Ca2SiSe4 in Pnma, Si(i), in the growth that favours it most / r2SCAN+rVV10 with HSE06 band edges / ΔEf(q = +4) with the Fermi energy at the VBM -0.65 eV / ΔEf(q = +3) with the Fermi energy at the VBM -0.14 eV / ΔEf(q = +2) with the Fermi energy at the VBM -0.19 eV / ΔEf(q = +1) with the Fermi energy at the VBM 1.40 eV / ΔEf(q = 0) with the Fermi energy at the VBM 2.56 eV / ΔEf(q = -1) with the Fermi energy at the VBM 4.90 eV
SrGe2P2 in P4_2mc, Se(P) / r2SCAN with HSE06 band edges / donor level (+/0) above Ev 1.11 eV / donor level (+/0) below Ec 0.01 eV
Mg2Au3Zn(001) surface in P4/mmm, half a layer of Zn termination above Au / DFT (r2SCAN) / out-of-plane displacement of outer zinc atoms (positive away from the slab centre) -0.34 Å
ZnTe in F-43m, N on Te's site next to interstitial H / hybrid DFT (HSE06) / binding energy (EF at the VBM, > 0 is attractive) 2.30 eV / binding energy (EF at midgap, > 0 is attractive) 2.30 eV / binding energy (neutral defects, > 0 is attractive) 3.90 eV
MgGa4O7 in C2/c, N on O's site, site 8f at 0.2 0.44 0.06, in the growth that favours it most / r2SCAN with HSE06 band edges (remark: further charges may be stable) / defect formation energy at mid-gap 2.30 eV
Zn5TeSe4 in I-4m2 / DFT (r2SCAN) / energy above the hull (EAH) 15 meV per atom / cohesive energy 2.75 eV atom⁻¹ / density 5.37 g cm⁻³ / ΔEf with SOC -0.776 eV atom⁻¹
GaN in P6_3mc, Ca(i) migration, wurtzite, charge state +2 / hybrid DFT (HSE06) / migration energy barrier Em parallel to the (0 0 1) plane 1.29 eV
BaB2Se6 in Cmce, As(Se), site 16g at 0.21 0.19 0.59 / r2SCAN with HSE06 band edges / no. of unpaired electrons for defect charge +1 0.00 / no. of unpaired electrons for defect charge 0 1 / no. of unpaired electrons for defect charge -1 0.00